Calculated properties

tetragonal CaSn2Sb (No. 123), (001) biaxial strain, ε = -1.5%; r2SCAN+D3(BJ); near-Fermi-level density of states (DOS, window half-width ≈ 0.2 eV): 0.471 states/eV per atom; average in-plane stress (tensile positive): -1.352 GPa
tetragonal Pt2CuAu (No. 139), cell parameters taken from Pt2CuZn; DFT-LDA; near-Fermi-level density of states (DOS, window half-width ≈ 0.2 eV): 1.031 states/eV per atom; ⟨vF⟩: 3.387 10⁵ m/s
trigonal In3BP3Sb (No. 156); r2SCAN meta-GGA; near-Fermi-level density of states (DOS, window half-width ≈ 0.2 eV): 0.187 states/eV per atom
orthorhombic PtPd2 (No. 63), cell parameters taken from PtNi2; WC; near-Fermi-level density of states (DOS, window half-width ≈ 0.2 eV): 1.460 states/eV per atom
Zr2TiHfN4 (P3m1); r2SCAN+SOC; near-Fermi-level density of states (DOS, window half-width ≈ 0.2 eV): 0.284 states/eV per atom
rhombohedral Sr5Mg (No. 155); HSE06 hybrid DFT (remark: doubtful: the average over energy may be far from the value at the Fermi level itself, and can even change the other way); near-Fermi-level density of states (DOS, window half-width ≈ 0.2 eV): 0.945 states/eV per atom
tetragonal ZrIr2Zn (No. 123); BEEF-vdW; near-Fermi-level density of states (DOS, window half-width ≈ 0.2 eV): 0.240 states/eV per atom; ⟨vF⟩: 5.470 10⁵ m/s
tetragonal In3Zn2Sn (No. 123); r2SCAN meta-GGA; near-Fermi-level density of states (DOS, window half-width ≈ 0.2 eV): 0.415 states/eV per atom